Computed values

Crystal	Case	Method	Remark	d_TS(C-H), breaking bond [Å]	Magnitude of the imaginary vibrational wavenumber at the saddle point, slab kept rigid [cm-1]	Q_ads^TS (Bader, net) [e]	Zero-point energy correction to the forward activation energy [eV]
CH3CH(CH3)OH* → CH3CH(CH2)OH* + H* on Ru(0001) precovered with 9.8 O/nm²	in-plane cell area 1.02 nm²	rev-vdW-DF2	the barrier may be too high, as the path starts above the reactants' lowest state	1.60	709	-0.01	-0.13
the reaction CH3CCH* → CH3CC* + H* on Hf/N-terminated HfN(100)	-	rev-vdW-DF2	-	1.63	860	-1.21	-0.15